Calculated properties

Q: What does r2SCAN give for a Si dangling bond (backed by two Si and one Ge) with added F near the interface of HfO2/SiO2 on Si0.75Ge0.25(001) strained to Si (0.5 Å into the Si0.75Ge0.25 from interface 1, the upper (001) face of Si0.75Ge0.25 against SiO2) (remark: one site in one model; the site was built around H, so may be tight; a lower structure may be missing; not checked against measurements)?
A: The binding energy (positive if bound) relative to interstitial F 6.5 Å into the Si0.75Ge0.25 (Fermi level at the VBM of Si0.75Ge0.25) is 2.73 eV, the binding energy (positive if bound) relative to interstitial F 6.5 Å into the Si0.75Ge0.25 (Fermi level at mid-gap of Si0.75Ge0.25) is 3.02 eV and the binding energy (positive if bound) relative to interstitial F 6.5 Å into the Si0.75Ge0.25 (Fermi level at the CBM of Si0.75Ge0.25) is 2.73 eV.